When the reaction HF* → F* + H* on Si-terminated tetragonal MoSi2(112) precovered with 14.5 F per nm² (1.24 nm² cell) is calculated with r2SCAN+rVV10//rev-vdW-DF2 (remark: not checked against measurements; the surface itself rearranges; an adsorbed state may be short-lived; the layer has a lower arrangement that the search missed; may include a further rebuilding of the surface), the Δ_rE for separately adsorbed species is -1.37 eV. We ran rev-vdW-DF2//r2SCAN+rVV10 on benzene adsorbed on amorphous SiO2 with 2.1 OSiMe3 and 2.1 OH per nm² (coverage 0.69 per nm², intact) (remark: not checked against measurements; one small patch, and a learned potential made the glass; the surface is metastable, as it has a lower form) and found that its adsorption energy, negative when adsorption is favourable is -0.39 eV. When gaseous BH(NEt2) (name: (diethylamido)hydridoboron) is calculated with ωB97M-V without VV10//ωB97X-D3(BJ) (remark: not checked against measurements), the orientationally averaged static electronic polarizability is 11.8 Å3. When aqueous [Fe(C4H3O6)(H2O)3] (octahedral, sextet, ligand bound by 1 alcohol O and 2 carboxyl O, protonated at alcohol O; ligand, in any protonation state: L-tartrate) is calculated with B3LYP-D4/C-PCM with no outer waters, the length of the O–H bond to the most positive H atom is 0.972 Å, the zero-point energy (ZPE) is 404.0 kJ/mol and the Fe coordination number is 6. We ran LAK on r2SCAN geometries on an O atom (bonded to 4 In at 2.10 to 2.37 Å) in amorphous form of In2O3 (defect-free, quenched sample 3) (remark: such values missed their lab check; a learned potential made the glass) and found that its electric quadrupole coupling constant C_Q of the O-17 nucleus is -2.75 MHz. When the gas-phase reaction Zn(NHtBu)2 → Zn(NHtBu) + NHtBu is calculated with a collision-limit estimate on ωB97M(2)//PBE0-D3(BJ) (remark: not checked against measurements), the upper limit of log10 k∞ (k∞ in s⁻¹) at 200 °C is -17.3, the upper limit of log10 k∞ (k∞ in s⁻¹) at 300 °C is -10.7 and the upper limit of log10 k∞ (k∞ in s⁻¹) at 400 °C is -6.0. We ran HSE on an oxygen–silicon divacancy (V_O–V_Si) in Si2N2O (disilicon dinitride oxide) [Cmc21] (charge 0, spin 1, about C1 symmetry, nucleus: N with 2 Si at 1.70 to 1.71 Å, 3.0 Å from the atom with the most spin) (remark: the ground state is unsure) and found that its site-projected net spin of p character (PAW sphere) is 0.488 electrons. When the gas-phase reaction Ge(NMe2)4 + H2O → Ge(NMe2)3(OH) + HNMe2 is calculated with PBE0-D3(BJ) (remark: not checked against measurements; the barrier from the reactants' complex may be much higher), the one-step enthalpic barrier at 298 K, measured from the isolated reactants is 63.4 kJ/mol and the entropy of the transition state relative to the separated reactants at 298 K and 1 bar, single step is -152 J/(mol K). We ran DD-RSH-CAM on substitutional tin on the aluminum site (Sn_Al) in Al7BN8 [Cm] (an ordered alloy, on the 4b site with 4 N neighbours at a mean 1.90 Å) (remark: a charge may not be stable; this method missed its lab check on levels) and found that its FWHM at room temperature of the luminescence from hole capture by a centre of charge 0 is 0.78 eV. We ran rev-vdW-DF2 on single Pd atom on free-standing monolayer 1H-TaS2 with one S of the top layer substituted by O (where it lands from below) and found that its q_Bader(Pd) is 0.24 e, its Pd magnetic moment (Hirshfeld) is 0.00 Bohr magnetons, its net spin magnetization is 0 Bohr magnetons, its shortest Pd-S distance is 2.37 Å and its shortest Pd-Ta distance is 2.84 Å. When a surface O atom (bonded to 3 Hf, and to Hf of the adsorbate; 1.4 Å below the adsorbate-free surface's top heavy atom) beside reacted HfBr4 (split into Br3Hf (on Hf and O) and Br (on Hf)) on hydroxylated monoclinic HfO2(-111), with 2.3 terminal OH and 2.3 bridging OH per nm² (coverage 0.76 per nm²) is calculated with PBEsol ΔSCF on r2SCAN+rVV10 geometries (remark: its lab check passed, but had no case like this; other products may be lower), the oxygen 1s ionisation energy referred to the adsorbate-free surface's vacuum level after calibration against a single measured line is 535.60 eV and the XPS chemical shift of O 1s from the substrate component is 0.25 eV. When the gas-phase dissociative electron attachment e⁻ + Al(iBu)Cl2 → AlCl2⁻ + iBu is calculated with CCSD(T)//ωB97X-D3(BJ) (remark: not checked against measurements), the reaction threshold energy from thermochemistry at 0 K is 1.09 eV. We ran LC-ωPBE-D3(BJ)/SMD//B3LYP-D4 on the aqueous cleavage of the Si-O bond of Si(OSi(OH)3)2(OH)-OSi(OH)3 (a cluster model of SiO2) by HF (3 further explicit waters, etchant at 1 mol/L, associative path) (remark: this method missed its lab check) and found that its relative Gibbs energy of the pre-reactive complex (25 °C, separated reactants as zero) is 14.3 kJ/mol, its G(TS1) − G(separated reactants) for Si–F bond formation with H transfer at 25 °C is 63.6 kJ/mol, its Gibbs free energy of the intermediate (adduct) relative to the separated reactants at 25 °C is 55.9 kJ/mol and its G_rel of the product complex (25 °C, reference: infinitely separated reactants) is 12.3 kJ/mol. When H interstitial near the Si3N4–Si(001) interface (1.3 Å into the amorphous Si3N4 from interface 2, bonded to 1 N at charge +1, bonded to 1 Si at charge -1) is calculated with HSE (remark: one site in one model; one charge is only metastable; its depth differs with its charge; this method missed its lab check), the trap energy E_T − E_V for the +1/-1 transition, referenced to the Si valence band is 1.34 eV, the distance of the (+1/-1) trap level below E_C of Si is -0.21 eV, the trap energy E_T − E_V for the +1/-1 transition, with respect to the a-Si3N4 valence band is 2.80 eV and the E_CBM(a-Si3N4) − ε(+1/-1) is 1.64 eV. When Ge on Si's site next to a vacancy of Si in 4H-SiC [P63mc] (in the lowest form on its migration path) is calculated with r²SCAN (remark: a rival form or path lies close; the pair may not be bound; not checked against measurements), the Ω_rel for q = -2 with E_F at the valence-band maximum is 6.4 Å3 and the relaxation volume at charge -2, Fermi level at the bottom of the conduction band is 5.7 Å3. We ran r2SCAN+rVV10 on isopropoxodimethylaluminium adsorbed on bare W(110) surface (1.13 nm² cell) and found that its ΔE_ads for the molecularly adsorbed state (negative = stable) is -3.00 eV. We ran PBEsol (partly with r2SCAN force constants) + T-matrix and Boltzmann transport on a vacancy on Al's site in zinc-blende AlP [F-43m] (charge -3, no free-carrier scattering, 1e20 defects/cm³) (remark: the same calculation in r2SCAN missed its lab check on dopants that give free carriers; the defect's scattering is probably a little low; the change in the bonds probably reaches beyond the atoms calculated; a lower structure may have been missed; this charge state may not be the stable one) and found that its lattice contribution to thermal conductivity at room temperature including boundary scattering with L_b = 20 nm is 8.14 W m-1 K-1, its lattice contribution to thermal conductivity at room temperature including boundary scattering with L_b = 100 nm is 14.2 W m-1 K-1 and its lattice contribution to thermal conductivity at room temperature including boundary scattering with L_b = 1000 nm is 23.0 W m-1 K-1. When a near-interface Si dangling-bond defect backed by one N and two C at nitrided SiO2 on 4H-SiC(11-20) (0.6 Å into the 4H-SiC from interface 1, total charge 0, reaction: Si• + HCl → Si-Cl + H) is calculated with r2SCAN+rVV10 + transition-state theory with a kT/h prefactor (remark: one path at one site in one model; the products have a lower arrangement; not checked against measurements), the log10 of the reverse-reaction rate per second with zero-point vibrational energy correction, 125 °C is 6.1 and the log10 of the reverse-reaction rate per second with zero-point vibrational energy correction, 400 °C is 9.1. When dissociative ionization of gas-phase RuO2I2 by electron impact to give RuO2I⁺ + I + 2e⁻ is calculated with r2SCAN-D4//ωB97X-D3(BJ) (remark: not checked against measurements; includes a large, rough spin-orbit shift; a ground state's spin is unsure), the reaction threshold energy from thermochemistry at 0 K is 11.26 eV. When gaseous InEt is calculated with ωB97M-V//PBE0-D3(BJ), the ground-state multiplicity is 1. We ran r²SCAN on the nitrogen-tungsten pair (N_O–W_In) in InGaZnO4 (IGZO) [P2/m] (with its cations ordered, in its lowest form at each charge) (remark: the supercell may bias an open shell's anisotropy; not checked against measurements) and found that its lowest principal value of the defect elastic dipole, q = +1, Fermi energy at the valence-band maximum (expansion positive) is -3.5 eV, its middle of the three eigenvalues of the elastic dipole P, charge state q = +1, Fermi level pinned at the VBM, P > 0 for expansion is -3.0 eV and its largest eigenvalue of the defect force-dipole tensor at charge +1, with the Fermi level at the valence band edge (positive when the defect expands the lattice) is 5.2 eV. When the NiF2–NiSi(010) adsorption system (nickel/silicon surface termination, Miller indices in the b < a < c setting) is calculated with detailed balance with unit sticking on RPBE//rev-vdW-DF2 (remark: the same calculation in rev-vdW-DF2 missed its lab check on binding energies; some starts fell apart, so it may be short-lived), the log10(k_des/s⁻¹) at 200 °C is -7.3, the log10(k_des/s⁻¹) at 300 °C is -3.1 and the log10(k_des/s⁻¹) at 400 °C is -0.2. When the reaction [C5H7O2]* + Ru(EtCp)2 → EtCp* + [C5H7O2]Ru(EtCp)* (Ru(EtCp)2 = bis(ethylcyclopentadienyl)ruthenium) at a full inhibitor layer of acetylacetone (enol) (bound by Hacac + OH* → C5H7O2* + H2O; 3.1 per nm²) on OH-terminated amorphous Ta2O5 (4.7 OH nm⁻²) (1.27 nm² cell) is calculated with HSE06-D3(BJ)//r2SCAN+rVV10 (remark: not checked against measurements; a higher saddle may lie on the way; from a constrained structure, not a true saddle; one patch of a glass that a learned potential made; the constraint may raise the top; the slab has a lower form), the ΔE‡ relative to the separated reactants is 3.68 eV. When manganese on a lattice site (Mn_Si) in silicon-I (charge -2, spin 5/2, about Td symmetry, nucleus: Mn with 4 Si at 2.43 to 2.44 Å, part of the defect and with the most spin) is calculated with HSE, the atomic spin population (Voronoi partitioning) is 4.573 electrons, the site-projected net spin of s character (PAW sphere) is 0.039 electrons, the site-projected net spin of p character (PAW sphere) is 0.092 electrons and the d-orbital spin population in the atom's PAW sphere is 4.055 electrons.